Calculated properties

CoPO4·H2O (No. 2); r²SCAN+U; magnetization M: 0.00 Bohr magnetons per atom
LiGe2N3 (No. 36); r2SCAN meta-GGA; magnetization M: 0.00 Bohr magnetons per atom
K2CdZnF6 (No. 225); DFT (PBEsol); magnetization M: 0.00 Bohr magnetons per atom
YAu (Cmcm); DFT (PBE); magnetization M: 0.00 Bohr magnetons per atom
Y3PbC (Pm-3m); DFT (PBE); magnetization M: 0.00 Bohr magnetons per atom
Cs2KSb (No. 63); DFT (PBE); magnetization M: 0.00 Bohr magnetons per atom
BaSrHf2O6 (No. 44); r2SCAN meta-GGA; magnetization M: 0.00 Bohr magnetons per atom
Y6FeSb2 (No. 189); DFT (PBE); magnetization M: 0.06 Bohr magnetons per atom
zirconium dichloride (No. 194); DFT (PBE); magnetization M: 0.00 Bohr magnetons per atom
lithium manganese(III) oxide (No. 1); r2SCAN meta-GGA; magnetization M: 0.20 Bohr magnetons per atom
barium titanium selenide (No. 33); r2SCAN meta-GGA; magnetization M: 0.00 Bohr magnetons per atom
Ag2InGaTe4 (No. 82); r2SCAN meta-GGA; magnetization M: 0.00 Bohr magnetons per atom
Ti6MoIr (No. 200); r2SCAN meta-GGA; magnetization M: 0.00 Bohr magnetons per atom
Cu3ScS3 (No. 162); r2SCAN meta-GGA; magnetization M: 0.00 Bohr magnetons per atom
Pr3Au5In (No. 193); r2SCAN meta-GGA (remark: 4f moments left out); magnetization M: 0.00 Bohr magnetons per atom
Hf5Al3B (No. 193); r2SCAN meta-GGA; magnetization M: 0.00 Bohr magnetons per atom